Calculated properties

InGa$_{4}$AlNP$_{5}$ (Cm) by r2SCAN → cell volume per atom 19 Å³ per atom
CdSnS3 (R-3) by MACE-MPA-0+D3(BJ) (machine-learned potential) → lowest zone-center optical phonon frequency (negative if imaginary) 44.61 cm^-1
AgFeS2 (I-4) by mTASK → net magnetic moment μ 0.0 Bohr magnetons per atom
MgZnTe$_{2}$ (P$\bar{4}$m2), [001] axis strained uniaxially by -1.2% by r2SCAN → strain averaged over the two transverse directions 0.451 %